First-principles data

Q: What does vdW-DF2 give for Fe3MnNi3Pt (Imm2, no. 44) (+0.5% biaxial strain parallel to (001))?
A: The N(E) within ~0.2 eV of EF is 1.074 states/eV per atom, the spin polarization ratio near the Fermi energy is -19.44 % and the maximum local spin moment is 2.972 μ_B.

Q: What does DFT-HSE06 give for Ti2CoAl3 (R-3m)?
A: The N(E) within ~0.2 eV of EF is 0.490 states/eV per atom.

Task: estimate the HISS result for SrCo3B (Imma) (remark: doubtful: it relaxed to a cell whose proportions differ from the given one's by over 8%).
Answer: N(E) within ~0.2 eV of EF 0.182 states/eV per atom, spin polarization ratio near the Fermi energy -4.66 % and maximum local spin moment 1.889 μ_B

Task: estimate the DFT-PBEsol result for LaO6Sr2W (C2/m, no. 12) (-0.5% biaxial strain parallel to (001)).
Answer: N(E) within ~0.2 eV of EF 0.419 states/eV per atom, E(ε) − E(0) 0.373 meV/atom and mean biaxial stress (tension positive) -0.766 GPa

Q: What does DFT-HSE06 give for Ag2InLa4Zn (R-3m, no. 166)?
A: The N(E) within ~0.2 eV of EF is 0.646 states/eV per atom.

Task: estimate the r²SCAN+SOC result for TaMnNi5Rh (Pmmm) (-1.6% uniaxial strain along [010]).
Answer: N(E) within ~0.2 eV of EF 0.648 states/eV per atom, maximum local spin moment 3.802 μ_B and maximum absolute local orbital moment 0.019 μ_B

Task: estimate the vdW-DF3-opt1 result for Ni6BBi2 (Fm-3m).
Answer: N(E) within ~0.2 eV of EF 0.905 states/eV per atom

Task: estimate the r²SCAN+rVV10 result for CsCl-type RhIn (Pm-3m) (+1% uniaxial strain along [111]).
Answer: N(E) within ~0.2 eV of EF 0.582 states/eV per atom, mean Fermi velocity ⟨vF⟩ 3.902 10⁵ m/s, E(ε) − E(0) 1.032 meV/atom and axial stress under uniaxial loading (tensile positive) 2.054 GPa

Task: estimate the r²SCAN+rVV10 result for Au4Nb (R-3m, no. 166).
Answer: N(E) within ~0.2 eV of EF 0.464 states/eV per atom

Q: What does SCAN give for WC-type vanadium monocarbide?
A: The N(E) within ~0.2 eV of EF is 0.349 states/eV per atom, the mean Fermi velocity ⟨vF⟩ is 3.785 10⁵ m/s, the spin polarization ratio near the Fermi energy is 9.70 % and the maximum local spin moment is 0.793 μ_B.

Q: What does DFT-r2SCAN give for RuIr8 (I4/mmm)?
A: The N(E) within ~0.2 eV of EF is 0.809 states/eV per atom.

Q: What does DFT-HSE06 give for BiCd2Cs2Sb (P4mm, no. 99)?
A: The N(E) within ~0.2 eV of EF is 0.053 states/eV per atom.

Task: estimate the DFT-r2SCAN result for Au4InSbSn2 (I4/mmm, no. 139).
Answer: N(E) within ~0.2 eV of EF 0.409 states/eV per atom

Q: What does DFT-PBEsol give for Ta3Ti4 (I4/mmm)?
A: The N(E) within ~0.2 eV of EF is 2.007 states/eV per atom, the Hill shear modulus is 25.03 GPa, the isotropic Young's modulus in the Voigt–Reuss–Hill (VRH) scheme is 71.07 GPa, the single-crystal elastic constant C11 is 167.2 GPa, the single-crystal elastic constant C12 is 134.0 GPa and the single-crystal elastic constant C13 is 139.2 GPa.

Task: estimate the vdW-DF2 result for ordered Ti0.5Hf2.5Ta2 (P4/mmm, no. 123).
Answer: N(E) within ~0.2 eV of EF 1.750 states/eV per atom

Q: What does DFT (LDA) give for B2Ta3 (P4/mbm, no. 127)?
A: The N(E) within ~0.2 eV of EF is 0.270 states/eV per atom.

Q: What does DFT-PBEsol give for GdNi2P2 (I4/mmm, no. 139) (+1.6% axial strain in the [100] direction)?
A: The N(E) within ~0.2 eV of EF is 0.345 states/eV per atom, the spin polarization ratio near the Fermi energy is -2.85 %, the maximum local spin moment is 6.750 μ_B, the E(ε) − E(0) is 2.486 meV/atom and the axial stress under uniaxial loading (tensile positive) is 3.702 GPa.

Task: estimate the DFT-r2SCAN result for Mn3Fe3Pt2Ni2 (P4mm).
Answer: N(E) within ~0.2 eV of EF 0.595 states/eV per atom, spin polarization ratio near the Fermi energy -24.81 % and maximum local spin moment 3.829 μ_B

Q: What does DFT (LDA) give for CaFeP2Ru (I-4m2, no. 119)?
A: The N(E) within ~0.2 eV of EF is 0.357 states/eV per atom.

Q: What does DFT (LDA) give for AlCuPtTi (F-43m, no. 216)?
A: The N(E) within ~0.2 eV of EF is 0.423 states/eV per atom and the mean Fermi velocity ⟨vF⟩ is 2.622 10⁵ m/s.

Task: estimate the DFT-r2SCAN result for Mn5V4 (I4/mmm, no. 139).
Answer: N(E) within ~0.2 eV of EF 0.854 states/eV per atom

Q: What does DFT-HSE06 give for La3Si2 (P4/mbm, no. 127)?
A: The N(E) within ~0.2 eV of EF is 0.854 states/eV per atom.

Task: estimate the DFT-r2SCAN result for Al3CoCu3Pt (P4mm, no. 99) (in the CoPtNi3Al3 lattice).
Answer: N(E) within ~0.2 eV of EF 0.242 states/eV per atom, spin polarization ratio near the Fermi energy 8.30 %, Hill shear modulus 77.95 GPa, isotropic Young's modulus in the Voigt–Reuss–Hill (VRH) scheme 208.7 GPa, single-crystal elastic constant C11 282.2 GPa and single-crystal elastic constant C12 165.8 GPa

Task: estimate the DFT-PBEsol result for MoO2PSr (P4/mmm, no. 123) (at a pressure of 16 GPa).
Answer: N(E) within ~0.2 eV of EF 0.286 states/eV per atom

Q: What does DFT-PBEsol give for Pd2Pb (P63/mmc) (-2% biaxial strain in the (0001) plane) (remark: doubtful: the average over energy may be far from the value at the Fermi level itself, and can even change the other way)?
A: The N(E) within ~0.2 eV of EF is 0.486 states/eV per atom.

Task: estimate the WC result for GaN2NiTi4 (P-6m2, no. 187) (-1.5% axial strain in the [1-100] direction).
Answer: N(E) within ~0.2 eV of EF 0.714 states/eV per atom

Q: What does HSEsol give for D022-Al3Mg?
A: The N(E) within ~0.2 eV of EF is 0.310 states/eV per atom and the mean Fermi velocity ⟨vF⟩ is 14.24 10⁵ m/s.

Q: What does DFT-PBEsol give for AlTe6Y3 (R-3, no. 148) (in the Sc3AlTe6 lattice)?
A: The N(E) within ~0.2 eV of EF is 0.151 states/eV per atom.

Measurements on MnPt (P4/mmm) find an ordered moment of 4.3 μB (for Mn, atomically ordered).
Task: estimate the DFT-PBEsol result for MnPt (platinum manganese) (Amm2, no. 38) (remark: not the ground state).
Answer: N(E) within ~0.2 eV of EF 1.022 states/eV per atom, spin polarization ratio near the Fermi energy 26.61 % and maximum local spin moment 3.636 μ_B

Q: What does DFT-HSE06 give for Hf2Ge (I4/mcm) (+0.8% biaxial strain in the (110) plane) (remark: doubtful)?
A: The N(E) within ~0.2 eV of EF is 0.353 states/eV per atom.

Q: What does DFT-HSE06 give for Al3FeRh2 (P4/mmm, no. 123)?
A: The N(E) within ~0.2 eV of EF is 0.157 states/eV per atom.

Task: estimate the SCAN+rVV10 result for rock-salt yttrium arsenide (Fm-3m, no. 225).
Answer: N(E) within ~0.2 eV of EF 0.083 states/eV per atom